{"compound": "w-AlN", "system": "Pd-on-Al substitution, charge -2, spin 1/2, about Cs symmetry, nucleus: Pd with 4 N at 2.15 to 2.31 Å, part of the defect and with the most spin", "method": "HSE06 hybrid DFT", "remark": "transition-metal guests' couplings missed their lab check; the orbital term is left out, and may be large", "Pd-105 hyperfine principal value with the smallest modulus [MHz]": 1.18, "Pd-105 hyperfine principal value with the intermediate modulus [MHz]": 89.8, "largest-magnitude eigenvalue of the ¹⁰⁵Pd hyperfine tensor A [MHz]": 148, "core-polarization part of the isotropic ¹⁰⁵Pd hyperfine coupling [MHz]": 22.3}